{"formula": "NbIr", "sg": "P4/mmm", "case": "-0.8% biaxial strain in the (110) plane", "xc": "PBEsol", "lowest zone-center optical phonon frequency (negative if imaginary) [cm-1]": 151.0}
{"formula": "BiAu2In", "sg": "Pm", "xc": "PBEsol", "lowest zone-center optical phonon frequency (negative if imaginary) [cm-1]": 26.98}
{"formula": "Li2KCsTe2", "sg": "P-3m1", "xc": "PBEsol", "ε(0)": 9.3}
{"formula": "CaO2", "sg": "C2/c", "case": "under biaxial strain of -3% in the (001) plane", "xc": "r2SCAN", "largest Ca–ligand distance in the first coordination shell [Å]": 2.400, "(001) out-of-plane strain [%]": 2.206}